crystal	symmetry	case	method	remark	result
Pt₄AsN₇	R3	-	B3PW91	-	theoretical minimum direct energy gap 1.383 eV
Al₄ZrTi₂O₁₂	R3̄	+3% strain along the [112̄0] axis, no transverse cell relaxation	r²SCAN	doubtful	effective mass of electrons 2.72 m_e